DFT results

* BiMn3Te2 in R-3m, no. 166: r²SCAN maximum magnetic moment on an individual atom 4.32 μ_B, spontaneous magnetization 0.33 T, magnitude of the spin polarization at the Fermi level 69 %, energetic preference for ferromagnetism over the lowest-lying alternative ordering -79 meV per magnetic atom
* alpha-Fe2O3 in R-3c, no. 167: PBE maximum magnetic moment on an individual atom 3.81 μ_B, spontaneous magnetization 2.18 T; vs expt.: ordered moment = 5 μB (α, corundum, for Fe, approximate, neutron diffraction), saturation magnetisation = 0.00276 T (hematite, weak net moment of antiferromagnet)
* Sc6Co2In in Immm, no. 71: r²SCAN maximum magnetic moment on an individual atom 0.79 μ_B, spontaneous magnetization 0.01 T, magnitude of the spin polarization at the Fermi level 4 %, energetic preference for ferromagnetism over the lowest-lying alternative ordering 4 meV per magnetic atom
* Co4As3S5 in R3: r²SCAN maximum magnetic moment on an individual atom 0.42 μ_B, spontaneous magnetization 0.07 T, magnitude of the spin polarization at the Fermi level 100 %, energetic preference for ferromagnetism over the lowest-lying alternative ordering 6 meV per magnetic atom
* Sc2CoIn in P4/mmm, no. 123: r²SCAN (remark: the magnetic order is undecided) maximum magnetic moment on an individual atom 1.58 μ_B, spontaneous magnetization 0.15 T, magnitude of the spin polarization at the Fermi level 9 %, energetic preference for ferromagnetism over the lowest-lying alternative ordering 4 meV per magnetic atom
* EuNiAs in P63/mmc: r²SCAN maximum magnetic moment on an individual atom 6.70 μ_B, spontaneous magnetization 1.28 T, magnitude of the spin polarization at the Fermi level 79 %, energetic preference for ferromagnetism over the lowest-lying alternative ordering 14 meV per magnetic atom
* CrMo2S4 in C2/m: r2SCAN+rVV10 maximum magnetic moment on an individual atom 2.97 μ_B, spontaneous magnetization 0.00 T, magnitude of the spin polarization at the Fermi level 0.0 %, energetic preference for ferromagnetism over the lowest-lying alternative ordering -58 meV per magnetic atom
* NaMn2FeO6 in Pmmn, no. 59: r²SCAN maximum magnetic moment on an individual atom 3.83 μ_B, spontaneous magnetization 0.00 T, energetic preference for ferromagnetism over the lowest-lying alternative ordering -24.5 meV per magnetic atom